Simulation summary

| crystal | symmetry | case | functional | remark | result |
|---|---|---|---|---|---|
| Au2 Ga2 Sc1 Y1 | - | thin (11-20)-oriented layer, roughly 9 Å in thickness, outermost Au sites occupied by Hg | BEEF-vdW | - | density of states within about 0.2 eV of the Fermi level 0.768 states/eV per atom |
| Hg1 Rb1 | P-1 | - | r²SCAN | - | formation energy -0.25 eV/atom |
| Ca1 Cu2 Ge2 Sc1(11-20) surface | P-3m1 | d_slab = 4.2 Å | GGA-PBEsol | - | calculated band gap 0.00 eV |
| Ga9 Hf2 Sc1 | P4/mmm | - | HISS | - | density of states within about 0.4 eV of the Fermi level 0.279 states/eV per atom |
| V2GeO6 | C2/m | - | MACE-MPA-0 (machine-learned potential) | - | volume 10.8 Å³/atom |
| YSc2InN4 | Imma | Hg substituting for In, 1 in 4 | r2SCANh | doubtful: the moment doesn't fit the electron count, so bands are partly filled on this k-mesh | calculated widest gap near the Fermi level 1.296 eV; calculated gap between filled and empty levels 0.000 eV; net spin moment of the cell 0.501 μB; largest spin moment on one atom 0.059 μB |
| ordered Mg0.5Zn0.5Te | - | thin (110)-oriented layer, roughly 11 Å in thickness, outermost Te sites occupied by Se | GAM | - | ionization potential 5.21 eV |
| Hf2 Mo1 Pd1(110) surface | Fm-3m | d_slab = 11.5 Å | WC | doubtful: it includes the strain energy of another functional's geometry | surface energy 2.24 J/m2 |
| Ag4 Al3(11-20) surface | R3m | d_slab = 7.3 Å | SCAN+rVV10 | doubtful | density of states within about 0.2 eV of the Fermi level 0.359 states/eV per atom |
| Hf2 S4 Se2 V1 | P-3m1 | neutral Hf-on-vanadium antisite, supercell size: 36 atoms, reference: pure elements | r2SCAN+D3(BJ) | - | formation energy -2.18 eV |
| ordered Cs0.2Rb0.8I(11-20) surface | R-3m | d_slab = 5.2 Å | r²SCAN | - | surface energy 0.16 J/m2 |
| Cu1 Ti1 Zr1 | P4/nmm | - | DFT-LDA | - | density of states within about 0.2 eV of the Fermi level 0.708 states/eV per atom |